Simulation summary

formula  symmetry  functional  result
monoclinic AgCu2O6ScY2  C2  MACE-MPA-0+D3(BJ) (machine-learned potential)  Hill shear modulus 33.25 GPa; Hill Young's modulus EH 90.86 GPa; maximum zone-centre vibrational frequency of the computational cell 613.6 1/cm; alloy formation enthalpy from the C2/m parent compounds Y2ScCu3O6 and Y2ScAg3O6 16.40 meV atom⁻¹; Poisson's ratio from the Hill-averaged bulk and shear moduli 0.366; longitudinal sound velocity vl (polycrystalline) 5.554 km/s
rhombohedral Ga3ZnZr2  R-3m  PET-MAD-S 1.6 (machine-learned potential)  Hill shear modulus 83.96 GPa; Hill Young's modulus EH 198.6 GPa; elastic constant C11 207.4 GPa; elastic constant C12 43.88 GPa; elastic constant C13 52.37 GPa; elastic constant C33 228.4 GPa
monoclinic ordered In0.5Ga0.25Al0.25Sb0.25P0.75  Pm  PET-OMAD-S (machine-learned potential)  Hill shear modulus 30.61 GPa; Hill Young's modulus EH 79.20 GPa; maximum zone-centre vibrational frequency of the computational cell 395.2 1/cm; alloy formation enthalpy from the Pm parent compounds Ga3AlSbP3 and In3AlSbP3 -19.40 meV atom⁻¹; Poisson's ratio from the Hill-averaged bulk and shear moduli 0.294; HV (empirical estimate) 4.622 GPa
Si5GeP6  Cm  rVV10  Hill shear modulus 29.91 GPa; Hill Young's modulus EH 72.71 GPa; maximum zone-centre vibrational frequency of the computational cell 526.6 1/cm; alloy formation enthalpy from the R-3m parent compounds SiP and GeP 3.311 meV atom⁻¹; Poisson's ratio from the Hill-averaged bulk and shear moduli 0.216
TlGa4AlSb6  P3m1  DFT (PBEsol)  Hill shear modulus 25.17 GPa; Hill Young's modulus EH 64.38 GPa; elastic constant C11 84.85 GPa; elastic constant C12 32.16 GPa; elastic constant C13 27.54 GPa; elastic constant C33 92.31 GPa
tetragonal AsLu2O2  I4/mmm  SevenNet-l3i5 (machine-learned potential)  Hill shear modulus 25.32 GPa; Hill Young's modulus EH 67.97 GPa; elastic constant C11 149.7 GPa; elastic constant C12 80.57 GPa; elastic constant C13 20.50 GPa; elastic constant C33 123.1 GPa
orthorhombic Ag2Ca3La3Mg4  Imm2  PET-OMAD-S (machine-learned potential)  Hill shear modulus 17.40 GPa; Hill Young's modulus EH 44.81 GPa; maximum zone-centre vibrational frequency of the computational cell 220.2 1/cm; alloy formation enthalpy from the Fm-3m parent compounds CaMg2La and CaAg2La 14.45 meV atom⁻¹; Poisson's ratio from the Hill-averaged bulk and shear moduli 0.287; longitudinal sound velocity vl (polycrystalline) 3.757 km/s
tetragonal CuPtW2  P4/mmm  DFT (PBEsol)  Hill shear modulus 100.1 GPa; Hill Young's modulus EH 268.7 GPa; elastic constant C11 345.6 GPa; elastic constant C12 283.8 GPa; elastic constant C13 222.8 GPa; elastic constant C33 394.6 GPa
ZrW2Mo2C5  P3m1  MACE-MPA-0 (machine-learned potential)  Hill shear modulus 145.6 GPa; Hill Young's modulus EH 385.5 GPa; elastic constant C11 590.8 GPa; elastic constant C12 238.3 GPa; elastic constant C13 241.8 GPa; elastic constant C33 652.1 GPa
TiNb2V2N5  P3m1  PET-OMAD-S (machine-learned potential)  Hill shear modulus 202.8 GPa; Hill Young's modulus EH 494.3 GPa; elastic constant C11 544.5 GPa; elastic constant C12 144.4 GPa; elastic constant C13 140.9 GPa; elastic constant C33 712.9 GPa
cubic Ir2Si  Fm-3m  MACE-MPA-0 (machine-learned potential)  Hill shear modulus 93.70 GPa; Hill Young's modulus EH 247.1 GPa; elastic constant C11 444.2 GPa; elastic constant C12 117.8 GPa; elastic constant C44 63.49 GPa; Poisson's ratio from the Hill-averaged bulk and shear moduli 0.318
TiMoCo2  Cmmm  MACE-MPA-0 (machine-learned potential)  Hill shear modulus 61.66 GPa; Hill Young's modulus EH 167.9 GPa; Poisson's ratio from the Hill-averaged bulk and shear moduli 0.361; longitudinal sound velocity vl (polycrystalline) 5.856 km/s; polycrystalline transverse sound velocity 2.728 km/s; ΘD (elastic) 387.9 K